DFT results

Within GFN1-xTB (tight binding), AlGa₃N₄ (R3m, no. 160) (-1.6% uniaxial strain along [11-20]) is found to have a lowest q = 0 optical phonon frequency ν_opt (minus sign if imaginary) of 74.36 cm^-1.

Ga₃InTe₃S (P3m1, no. 156) (at 0.5 GPa) was studied in rVV10, where its average volume per atom equals 30 A^3/atom.

AuMgSr₂ (R3m, no. 160) was studied in PBEsol, where its E_form equals -0.4 eV/atom.

Al₆AuSi₂ (P-62m, no. 189) was studied in r²SCAN (remark: doubtful), where its density of states within about 0.2 eV of the Fermi energy equals 0.325 states/eV per atom.